Simulation summary

According to DFT (PBEsol), ferroelectric sodium nitrite (at 2.5 GPa) has a longest distance from O to its first shell of neighbours of 1.265 Å and a change in volume of -7.784 %.
At the r2SCAN meta-GGA level, ordered Hf0.25Zr0.5Ti0.25O2 (space group Pm) (+2% biaxial strain in the (001) plane) shows a longest distance from O to its first shell of neighbours of 2.146 Å and a strain normal to the (001) plane of -3.139 %.
At the HSE06 hybrid DFT level, wolframite-type nickel(II) molybdate (space group P2/c) (+1.2% uniaxial strain along [100]) (remark: not the ground state) shows a longest distance from O to its first shell of neighbours of 2.154 Å and a mean transverse strain of -0.363 %.
According to HSE06 hybrid DFT, zinc tungsten oxide (ZnWO4) (space group P2/c) (+2% uniaxial strain along [010]) has a longest distance from O to its first shell of neighbours of 2.147 Å and a mean transverse strain of -0.490 %.
According to HSE06 hybrid DFT, indium sesquioxide (In2O3) (space group Pbcn) (-3% biaxial strain in the (010) plane) has a longest distance from O to its first shell of neighbours of 2.233 Å and a strain normal to the (010) plane of 2.624 %.
According to DFT (PBEsol), AgOTe (space group P1) (-2% biaxial strain in the (001) plane) has a longest distance from O to its first shell of neighbours of 1.914 Å and a strain normal to the (001) plane of 2.775 %.
According to r2SCAN meta-GGA, BiSb3O8 (space group C2) (+3% biaxial strain in the (001) plane) has a longest distance from O to its first shell of neighbours of 2.219 Å and a strain normal to the (001) plane of -2.295 %.
According to HSE06 hybrid DFT, anticotunnite lithia (+1.6% uniaxial strain along [100]) has a longest distance from O to its first shell of neighbours of 2.099 Å and a mean transverse strain of -0.374 %.
At the r2SCAN meta-GGA level, zirconium orthogermanate (ZrGeO4) (space group Cmmm) (-2.25% uniaxial strain along [100]) shows a longest distance from O to its first shell of neighbours of 2.114 Å and a mean transverse strain of 0.543 %.
At the r2SCAN meta-GGA level, the lutetium tungsten oxide LuWO4 (space group P2/c) (at 5 GPa) shows a longest distance from O to its first shell of neighbours of 2.408 Å and a change in volume of -2.923 %.
According to r2SCAN meta-GGA, β-TaNO (space group P21/c) (+0.8% biaxial strain in the (010) plane) has a longest distance from O to its first shell of neighbours of 2.168 Å and a strain normal to the (010) plane of -0.545 %.
According to r2SCAN meta-GGA, hafnium germanate (HfGeO4) (space group Cmmm) has a longest distance from O to its first shell of neighbours of 2.090 Å.
According to r2SCAN meta-GGA, silicon dioxide (SiO2) (space group C2) (-1.5% uniaxial strain along [100]) has a longest distance from O to its first shell of neighbours of 1.635 Å and a mean transverse strain of 0.505 %.
At the DFT (PBEsol) level, gadolinium disilicate (Gd2Si2O7) (space group C2/m) (at 10 GPa) shows a longest distance from O to its first shell of neighbours of 1.643 Å and a change in volume of -7.451 %.
According to r2SCAN meta-GGA, ordered Mg0.5Zn0.5O (space group Cmmm) (+1.5% biaxial strain in the (001) plane) has a longest distance from O to its first shell of neighbours of 2.017 Å and a strain normal to the (001) plane of -1.422 %.
According to r2SCAN meta-GGA, ordered Sn0.5Si0.5O2 (space group Cmmm) (at 10 GPa) has a longest distance from O to its first shell of neighbours of 2.257 Å and a change in volume of -3.504 %.
According to HSE06 hybrid DFT, O4TeZn (space group P2/c) (+1.2% biaxial strain in the (010) plane) has a longest distance from O to its first shell of neighbours of 2.223 Å and a strain normal to the (010) plane of -1.102 %.
At the r2SCAN meta-GGA level, potassium niobium oxide (KNbO3) (space group Amm2) (-0.8% biaxial strain in the (010) plane) shows a longest distance from O to its first shell of neighbours of 1.979 Å and a strain normal to the (010) plane of 0.485 %.
According to HSE06 hybrid DFT, the magnesium cadmium zinc oxide MgCd2Zn4O7 (space group Cm) (+0.5% biaxial strain in the (001) plane) has a longest distance from O to its first shell of neighbours of 2.324 Å and a strain normal to the (001) plane of -0.547 %.
At the r2SCAN meta-GGA level, O7Si2SrTi (space group Cmcm) (+1.5% uniaxial strain along [001]) shows a longest distance from O to its first shell of neighbours of 1.664 Å and a mean transverse strain of -0.348 %.
According to r2SCAN meta-GGA, ordered In1.25Ga0.25Al0.5O3 (space group P1) (+2% biaxial strain in the (100) plane) (remark: doubtful: the result may have an error that comes from the set-up or the analysis) has a longest distance from O to its first shell of neighbours of 2.336 Å.
At the r2SCAN meta-GGA level, C2NO3Y6 (space group C2/m) (at 4 GPa) shows a longest distance from O to its first shell of neighbours of 2.469 Å and a change in volume of -2.527 %.
At the r2SCAN meta-GGA level, monoclinic Ba2BiO6Ta (+2% uniaxial strain along [001]) shows a longest distance from O to its first shell of neighbours of 2.002 Å and a mean transverse strain of -0.644 %.
At the r2SCAN meta-GGA level, CaClO2Sb (space group P21/m) (-2% biaxial strain in the (001) plane) shows a longest distance from O to its first shell of neighbours of 2.161 Å and a strain normal to the (001) plane of 1.508 %.